Calculated properties

At the r2SCAN+D4 level, a (0001)-oriented surface of rhombohedral SbAs (antimony arsenide) in R3m shows a surface energy per unit area of 0.28 J/m^2.
At the RPBE level, a (112)-oriented surface of tetragonal Ni2B (dinickel boride) in I4/mcm (spin-restricted) shows a surface energy per unit area of 2.00 J/m^2.
At the r2SCAN meta-GGA level, the cubic Ba4 O3(100) surface in Pm-3m shows a surface energy per unit area of 0.29 J/m^2.
At the r2SCAN+rVV10 level, the (310) surface of Hf3Se4 in I4132 shows a surface energy per unit area of 0.51 J/m^2.
At the r2SCAN meta-GGA level, the orthorhombic Ca1 S4 Sc2(101) surface in Pnma shows a surface energy per unit area of 0.78 J/m^2.
At the r2SCAN meta-GGA level, the hexagonal Ge1 Hg1 Sr1(11-24) surface in P63mc shows a surface energy per unit area of 0.74 J/m^2.
According to r2SCAN+rVV10, the tetragonal ordered Hg0.75Zn0.25Te(102) surface in I-42m has a surface energy per unit area of 0.30 J/m^2.
According to r2SCAN+rVV10, the (010) surface of Si2Te in Cmcm has a surface energy per unit area of 0.17 J/m^2.
According to r2SCAN meta-GGA, the trigonal Mg1 Ru3 V2(0001) surface in P-3m1 has a surface energy per unit area of 2.48 J/m^2.
According to r2SCAN meta-GGA, the tetragonal Co9 Nd1 Si4(101) surface in I4/mcm has a surface energy per unit area of 2.25 J/m^2.
At the r2SCAN meta-GGA level, the (110) surface of KMgBO3 in P213 shows a surface energy per unit area of 0.77 J/m^2.
According to r2SCAN+rVV10, the monoclinic In2 La1 Ni2(010) surface in C2/m (spin-restricted) has a surface energy per unit area of 1.39 J/m^2.
According to r2SCAN meta-GGA, the hexagonal Cs1 O2 Pr1(0001) surface in P63/mmc has a surface energy per unit area of 0.37 J/m^2.
According to r2SCAN+U+rVV10, a (311)-oriented surface of cubic CoGa2O4 (cobalt gallate) in Fd-3m (remark: may be polar) has a surface energy per unit area of 1.83 J/m^2.
According to r2SCAN meta-GGA, the Heusler Ni2NbGa(311) surface in Fm-3m (spin-restricted) has a surface energy per unit area of 2.21 J/m^2.
According to r2SCAN meta-GGA, the trigonal Na1 P2 S6 Sc1(0001) surface in P-31c has a surface energy per unit area of 0.03 J/m^2.